Computed values

Mn₂Fe₃Si (space group #166)
functional: r2SCAN
shear elastic modulus: 92 GPa
Young's modulus E: 223 GPa

MoO₂(100) (P2₁/c) deposited on Na₂Te(111) (Fm3̄m)
functional: r2SCAN+rVV10
shortest interatomic distance across the interface: 2.18 Å
interface dipole: 0.849 eV

Tb(0001) (P6₃/mmc) deposited on Ru₇B₃(0001) (P6₃mc)
functional: r2SCAN+rVV10
ideal work of separation (W_sep): 4.69 J/m2
shortest interatomic distance across the interface: 2.75 Å
ΔΦ (Tb relative to Ru₇B₃): -1.42 eV

HfTi3N4 (space group Cmmm)
functional: r2SCAN
density: 7.80 g cm⁻³
energy relative to competing phases: 31 meV/atom
cohesive energy per atom: 6.85 eV/atom
density of states at the Fermi energy: 0.41 per eV per atom